Computed values

With LAK ΔSCF on r²SCAN geometries, we obtain for a Ta atom (bonded to 6 N at 2.16 to 2.37 Å; 4.4 Å into the electrode from the electrode's outer plane) in a stack of amorphous HfO2 sandwiched between TaN(001) electrodes (remark: atoms' shifts narrowly missed their lab check; one small model of the interface) a Ta 4f BE shift vs. TaF5(g) (solid from E_F, gas from E_vac) of -11.70 eV and a Ta 4f binding energy shift relative to the average peak position in the electrode interior of -0.04 eV. Calculations on a Ta atom (bonded to 1 O at 2.11 Å, 5 N at 2.21 to 2.33 Å and 1 Ta at 2.73 Å; in the electrode's outer plane) in a stack of metal-insulator-metal stack (amorphous Al2O3, TaN(001) electrodes, O excess of 4.8 atoms/nm²) with r²SCAN ΔSCF (remark: atoms' shifts narrowly missed their lab check; one small model of the interface; the stack has a lower, rebuilt form) yield a Ta 4f BE shift vs. TaF5(g) (solid from E_F, gas from E_vac) of -11.91 eV and a Ta 4f binding energy shift relative to the average peak position in the electrode interior of -0.17 eV.